Calculated properties

| compound | space group | system | functional | remark | result |
|---|---|---|---|---|---|
| SiH3CH3* → SiH2CH3* + H* step on Si-terminated CoSi2(111) at a CH3 precoverage of 5.4 nm⁻² | - | slab area 1.12 × 10⁻¹⁴ cm² per cell | harmonic transition-state theory on RPBE//rev-vdW-DF2 | the surface itself rearranges; DFT didn't follow the whole path | log10 kb (s⁻¹ per site, unit coverages) at 300 °C 0.5; log10 of the unblocked reaction probability per gas-surface encounter at 300 °C (no blocking by the layer) -11.8 |
| gallium nitride | - | N self-interstitial next to a Fe-on-Ga substitution, charge +1, spin 5/2, about C1 symmetry, nucleus: N with 1 N at 1.25 Å, 2 Ga at 2.01 to 2.09 Å and 1 Fe at 2.03 Å, part of the defect, 2.03 Å from the atom with the most spin | DD-PBE0 on HSE06 geometries | a state with opposed spins is lower; not HSE06's ground state | ¹⁴N Fermi contact hyperfine constant 2.45 MHz; ¹⁴N anisotropic hyperfine constant b (A∥ = a + 2b) 3.58 MHz; quadrupolar coupling constant CQ for nitrogen-14 -1.02 MHz; ∫(ρ↑ − ρ↓) dV over the atom's Voronoi cell 0.154 electrons |
| PtSSe/PtS2 van der Waals bilayer sliding from AbC AbC to AbC BcA stacking, upper PtSSe layer with S facing PtS2, Se facing vacuum and Pt in between | - | stacking listed bottom to top, anions in uppercase, layers strained to a common in-plane lattice constant | optB86b-vdW | not checked against measurements | in-plane lattice parameter a 3.582 angstrom; change in the electrostatic potential discontinuity, top-side minus bottom-side vacuum 19.9 mV; reversible 2D polarisation P⊥ (half the absolute change in perpendicular dipole moment per unit area) 0.088 pC/m |
| O vacancy with 2 La in place of 2 Hf beside it near the interface of amorphous HfO2 on monolayer MoS2 | - | 1.1 Å into the a-HfO2 from interface 1 | HISS | one site in one model; the defect moves or rebonds away from this site; a lower structure may be missing; a nearby site is lower; a lower state of another sort isn't counted; a hybrid's energy for a metal is a doubtful reference; not checked against measurements | passivation reaction energy (negative if exothermic) exchanging atoms with double hcp La and hcp Hf (Fermi level at mid-gap of monolayer MoS2) 3.25 eV |
| rutile GeO2 | P42/mnm | interstitial Mo | r2SCAN with HSE06 band edges | a lower state may be missing; less sure for a partly filled d or f shell; an unsure finite-size correction; the host's gap may be too narrow | (6+/5+) CTL above the VBM 0.42 eV; (6+/5+) CTL below the CBM 3.33 eV; (5+/3+) CTL above the VBM 1.48 eV; (5+/3+) CTL below the CBM 2.28 eV; (3+/2+) CTL above the VBM 2.07 eV; (3+/2+) CTL below the CBM 1.68 eV |
| bixbyite indium oxide | No. 206 | Cd-on-In substitution, charge 0, spin 1/2, on the In site with 6 O at a mean 2.19 Å, about C2 symmetry, nucleus: In with 6 O at 2.13 to 2.24 Å, 2.24 Å from the atom with the most spin, mean of 2 alike | PBEsol on HSE06 geometries | - | ∫(ρ↑ − ρ↓) dV over the atom's Voronoi cell -0.003 electrons |
| formation of Al(CH3CH(CH2)CH3)2I* and TiI3* from Al(CH3CH(CH2)CH3)2* and TiI4* on the Al termination of Al3Ti(110) | - | - | harmonic transition-state theory on r2SCAN+rVV10//rev-vdW-DF2 | the same calculation in rev-vdW-DF2 missed its lab check on barriers; may include the slab's own magnetism | log10(kf/s⁻¹) at 200 °C, per site at unit coverages 5.0; log10(kf/s⁻¹) at 300 °C, per site at unit coverages 6.2; log10(kf/s⁻¹) at 400 °C, per site at unit coverages 7.1; log10 kb (s⁻¹ per site, unit coverages) at 300 °C 6.9 |
| oxygen interstitial defect in a-Ga-Zn-O, Ga/Zn = 1/5 | - | at a site where it rests at charge 0 as a peroxide ion, with O bonded to Ga at 1.93 Å, Zn at 2.03 Å, Zn at 2.18 Å, and O bonded to Zn at 2.07 Å, Ga at 2.25 Å | HISS | a learned potential made the glass; not checked against measurements, and a related check on crystals missed; a single hole may be bound too weakly; one site in one model; includes a lasting rearrangement of the glass | (−/2−) CTL below the CBM 1.95 eV; (−/2−) CTL above the VBM 1.45 eV |